Calculated properties

Task: estimate the HSE06 on r²SCAN+rVV10 geometries result for a heterostructure of monolayer HfS2 on polar monolayer CuInP2Se6 (polar layer strained to fit √3×√3 on 1×1 cells rotated by 30°, upon reversing its dipole from pointing away from HfS2 to pointing toward it) (remark: not checked against measurements).
Answer: change in the HfS2 valence band edge measured from the polar layer's valence band edge -0.325 eV, ΔCBO (HfS2 CBM − polar-layer CBM) -0.337 eV and atom-averaged electrostatic potential shift, HfS2 minus polar layer 0.335 V

Task: estimate the HSE06 on r²SCAN+rVV10 geometries result for a heterostructure of monolayer ZrS2 on polar monolayer CuGaP2Se6 (polar layer strained to fit √3×√3 on 1×1 cells rotated by 30°, upon reversing its dipole from pointing away from ZrS2 to pointing toward it) (remark: not checked against measurements).
Answer: change in the ZrS2 valence band edge measured from the polar layer's valence band edge -0.311 eV, ΔCBO (ZrS2 CBM − polar-layer CBM) -0.335 eV and atom-averaged electrostatic potential shift, ZrS2 minus polar layer 0.322 V